- L10 titanium aluminide, vanadium dopant on a Ti site, 1-in-16 replacement: mTASK density of electronic states g(E) within roughly 0.4 eV on either side of the Fermi level 0.711 states/eV per atom
- Cu2RhSc3, (10-10)-cut slab, ~8 Å slab cut parallel to the {211} planes of the cubic parent structure: r²SCAN density of electronic states g(E) within roughly 0.2 eV on either side of the Fermi level 0.787 states/eV per atom
- Ti3Ga (space group Pm-3n), neutral Ga-on-Ti antisite, 32-atom cell, Ga-rich: r²SCAN+SOC defect formation enthalpy ΔH_f -0.48 eV
- tetragonal Ga3Mn(100) surface (space group P4_2/mnm), 12.3-Å-thick slab: MACE-MPA-0 (machine-learned potential) specific surface energy 1.25 J/m²
- tetragonal PdHf2Sb3 (space group P-4m2), Zn dopant on a Pd site, 1-in-4 replacement: HSE06 density of electronic states g(E) within roughly 0.4 eV on either side of the Fermi level 0.371 states/eV per atom
- tetragonal PtHfSr (space group P4/nmm): SevenNet-0 (machine-learned potential) (remark: doubtful: it relaxed to a cell whose proportions differ from the given one's by over 8%) average volume per atom 28.2 Å³ per atom
- HfZr2Se2Te4 (space group P1), Sb substituting for Te (site 1 of 4), 1 in 16: r²SCAN+D3(BJ) substitution energy 1.53 eV
- triclinic GeSi12C3 (space group P1): GGA-PBEsol (remark: doubtful: it relaxed to a cell whose proportions differ from the given one's by over 8%) density of electronic states g(E) within roughly 0.4 eV on either side of the Fermi level 0.147 states/eV per atom
- monoclinic K2HSBr(010) surface (space group P2_1/m), 9.6-Å-thick slab: r²SCAN+D4 calculated minimum direct band gap 3.750 eV
- orthorhombic AlSc6Mg5 (space group Cmmm), Zn dopant on a Mg site (next to 6 Mg and 8 Sc), 1-in-15 replacement: HSE06 substitution energy -0.53 eV
- tetragonal Al8In (space group I4/mmm), neutral In antisite on the Al site (next to 11 Al and 1 In), 27-atom host supercell, Al-rich regime: GGA-PBEsol defect formation enthalpy ΔH_f 0.03 eV
- tetragonal Al2Co3Mn(101) surface (space group P4/mmm), 8.0-Å-thick slab: GGA-PBEsol density of electronic states g(E) within roughly 0.2 eV on either side of the Fermi level 0.716 states/eV per atom, spin polarization near the Fermi level 12.04 %, maximum spin magnetic moment on a single atom 3.030 Bohr magnetons
- rhombohedral GaCu4P10 (space group R3m), neutral Cu vacancy (6-fold site), supercell of 30 atoms: GGA-PBEsol density of electronic states g(E) within roughly 0.4 eV on either side of the Fermi level 0.380 states/eV per atom
- orthorhombic H2HgNCl (space group Pmma): SCAN+rVV10 calculated minimum direct band gap 2.881 eV
- triclinic W2Nb2S5Se3 (space group P1): GFN1-xTB (tight binding) (remark: doubtful: it relaxed to a cell whose proportions differ from the given one's by over 8%) density of electronic states g(E) within roughly 0.4 eV on either side of the Fermi level 0.548 states/eV per atom
- tetragonal Ru2SmGe2 (space group I4/mmm): GGA-PBEsol density of electronic states g(E) within roughly 0.2 eV on either side of the Fermi level 2.465 states/eV per atom, spin polarization near the Fermi level 75.91 %, maximum spin magnetic moment on a single atom 5.372 Bohr magnetons